Calculated properties

Hf4ScN4(001) slab [I4/m, No. 87], 4.5 Å thick; r²SCAN; density of states within about 0.2 eV of the Fermi level: 0.392 states/eV per atom
In3Au4Sb [Pmm2, No. 25]; WC (remark: doubtful: it includes the strain energy of another functional's geometry); formation energy: -0.1 eV per atom
In5Al3As8 [R3m], Si substituting for As (site 3 of 8), 1 in 24; HSE06 (remark: doubtful: it includes the strain energy of another functional's geometry); substitution energy: 2.3 eV
Pd3AgZn [C2/m], (001) surface, 14.1 Å film; HSE06 (remark: doubtful: it includes the strain energy of another functional's geometry); surface energy: 1.2 J/m²
PdMnP(100) slab [P4/nmm, No. 129], 7.3 Å thick; GGA-PBEsol; surface energy: 1.7 J/m²
La3NiIn5 [P31m]; SG4; density of states within about 0.4 eV of the Fermi level: 0.607 states/eV per atom
CaBaSi [Pnma, No. 62]; MACE-MPA-0 (machine-learned potential); volume: 33 Å³ per atom
ScGdGe [I4/mmm, No. 139]; MACE-MPA-0 (machine-learned potential); volume: 24 Å³ per atom
MoTaSe4 [Pm, No. 6]; optPBE-vdW; density of states within about 0.2 eV of the Fermi level: 0.554 states/eV per atom
Ga4CuPt(101) slab [P4/mmm, No. 123], 6.7 Å thick; GGA-PBEsol; density of states within about 0.2 eV of the Fermi level: 0.290 states/eV per atom
SnGe12Si3 [P3m1, No. 156]; r²SCAN; lattice constant a: 4.009 Å; lattice constant c: 26.37 Å
Mn6Ga5 [P63/mmc]; GGA-PBEsol; density of states within about 0.4 eV of the Fermi level: 0.743 states/eV per atom; spin polarisation near the Fermi level: 20.69 %; largest spin moment on one atom: 2.343 μB
MnCa2Br6 [C2/m, No. 12], 2D sheet, N = 2 layers; LDA (remark: doubtful); hole mass (harmonic mean over directions): 1.054 m_e
Sr2Pd3Ge [R-3m], neutral Ge-on-Pd antisite, 24-atom cell; r²SCAN; density of states within about 0.4 eV of the Fermi level: 0.412 states/eV per atom
3R-copper aluminum dioxide, indium at the aluminum position, 1 in every 13 substituted; r²SCAN; lattice constant a: 2.882 Å; lattice constant c: 16.97 Å; mean distance from the doped site to its 6 nearest neighbours: 2.114 Å; change in volume per atom: 2.780 %
ε-tantalum(III) nitride [P-62m, No. 189], zinc at the tantalum position (6-fold site), 1 in every 18 substituted; PET-OMat-S (machine-learned potential); substitution energy: 3.6 eV
ZnCdGe2As4 [I-4, No. 82]; PET-MAD-S 1.6+D3(BJ) (machine-learned potential); volume: 24 Å³ per atom
YMn2Si [R3m]; GGA-PBEsol; lowest optical phonon at the zone centre (negative if imaginary): 141.9 cm⁻¹
stannous selenide [P21/m, No. 11]; GGA-PBEsol; median energy of the optical transitions: 1.912 eV
NiPtGe2 [P21/m, No. 11]; rev-vdW-DF2; density of states within about 0.4 eV of the Fermi level: 0.357 states/eV per atom
Ni7PdGe4 [Pm, No. 6], iridium at the nickel position (site 2 of 7), 1 in every 14 substituted; r²SCAN; density of states within about 0.4 eV of the Fermi level: 0.424 states/eV per atom
Si2GeO6 [Cm, No. 8]; GGA-PBEsol; elastic Debye temperature: 828.4 K
ZrHfS3Te [P-3m1, No. 164], neutral sulfur-on-hafnium antisite, 36-site supercell, all Δμ = 0 relative to the elemental phases; MACE-MPA-0 (machine-learned potential) (remark: doubtful: it includes the strain energy of another functional's geometry); formation energy: 6.7 eV
Al3Pt4La2Si [P-4m2, No. 115], neutral lanthanum-on-aluminum antisite (5-fold site), 30-site supercell, all Δμ = 0 relative to the elemental phases; GGA-PBEsol; formation energy: 1.7 eV